Calculations on a short-circuited Pt(111)/wurtzite Al0.67Sc0.33N(0001)/Pt(111) capacitor (8 cation planes thick, ordered alloy with zigzag chains of the rarer cation, fcc Pt strained to fit the film, single domain, with 1/3 O added for each outermost cation at its top interface, polarized away from the top interface, at the interface that the polarization points away from) with r2SCAN+rVV10 (remark: not checked against measurements; an interface reacted) yield a greatest height of the film's O beyond its outermost cations of -0.08 Å. With r2SCAN+rVV10, we obtain for an MFM capacitor at 0 V (ferroelectric: Pca21 Hf0.5Zr0.5O2 (111), both electrodes: Rh (111)) (6 cation planes thick, ordered alloy, fcc Rh strained to fit the film, abrupt single-domain model, polarization counted from cubic fluorite, with 1/2 H added for each outermost cation at its top interface, polarized toward the top interface, at the interface that the polarization points toward) (remark: not checked against measurements) a greatest height of the film's O beyond its outermost cations of 0.81 Å. Calculations on (001)-oriented polar orthorhombic HfO2 (space group Pca2_1) between short-circuited (110)-oriented tungsten electrodes (8 cation planes thick, bcc W strained to fit the film, abrupt single-domain model, polarization counted from cubic fluorite, with 1/2 N added for each outermost cation at its top interface, polarized toward the top interface, at the interface that the polarization points toward) with r2SCAN+rVV10 (remark: not checked against measurements) yield a greatest height of the film's O beyond its outermost cations of 0.90 Å.